First-principles data

When monoclinic AlPt3Ti (space group C2/c) is calculated with r2SCAN, the 46 component of the elastic stiffness tensor in Voigt notation is -26.7 GPa. We ran r²SCAN+U on Ca3MnO4 (space group C2/m) and found that its 46 component of the elastic stiffness tensor in Voigt notation is 5.8 GPa. When orthorhombic Au2BaGeSe4 (space group I222) is calculated with r²SCAN+rVV10, the 44 component of the elastic stiffness tensor in Voigt notation is 5.1 GPa, the 55 component of the elastic stiffness tensor in Voigt notation is 12.0 GPa and the 66 component of the elastic stiffness tensor in Voigt notation is 16.7 GPa. When tetragonal Ni5Sc4Y (space group P4/mmm) is calculated with r2SCAN, the 11 component of the elastic stiffness tensor in Voigt notation is 174 GPa, the 12 component of the elastic stiffness tensor in Voigt notation is 81.7 GPa, the 13 component of the elastic stiffness tensor in Voigt notation is 72.7 GPa, the 33 component of the elastic stiffness tensor in Voigt notation is 191 GPa, the 44 component of the elastic stiffness tensor in Voigt notation is 42.6 GPa and the 66 component of the elastic stiffness tensor in Voigt notation is 47.2 GPa. We ran r2SCAN on triclinic BiMgMnO6 (space group P-1) and found that its 24 component of the elastic stiffness tensor in Voigt notation is 19.2 GPa, its 25 component of the elastic stiffness tensor in Voigt notation is 19.8 GPa, its 26 component of the elastic stiffness tensor in Voigt notation is -0.2 GPa, its 34 component of the elastic stiffness tensor in Voigt notation is 6.3 GPa, its 35 component of the elastic stiffness tensor in Voigt notation is -1.1 GPa and its 36 component of the elastic stiffness tensor in Voigt notation is 0.5 GPa. When tetragonal BaCa4Sr4 (space group I4/mmm) is calculated with r2SCAN, the 11 component of the elastic stiffness tensor in Voigt notation is 26.4 GPa, the 12 component of the elastic stiffness tensor in Voigt notation is 2.0 GPa, the 13 component of the elastic stiffness tensor in Voigt notation is 11.5 GPa, the 33 component of the elastic stiffness tensor in Voigt notation is 18.4 GPa, the 44 component of the elastic stiffness tensor in Voigt notation is 12.4 GPa and the 66 component of the elastic stiffness tensor in Voigt notation is 3.1 GPa. We ran r²SCAN+rVV10 on tetragonal La5SrTe8 (space group I-4) and found that its 16 component of the elastic stiffness tensor in Voigt notation is 0.1 GPa. We ran r²SCAN+rVV10 on orthorhombic VF5 (vanadium pentafluoride) (space group P212121) and found that its 11 component of the elastic stiffness tensor in Voigt notation is 35.4 GPa, its 12 component of the elastic stiffness tensor in Voigt notation is 6.1 GPa, its 13 component of the elastic stiffness tensor in Voigt notation is 7.5 GPa, its 22 component of the elastic stiffness tensor in Voigt notation is 32.9 GPa, its 23 component of the elastic stiffness tensor in Voigt notation is 7.1 GPa and its 33 component of the elastic stiffness tensor in Voigt notation is 29.6 GPa.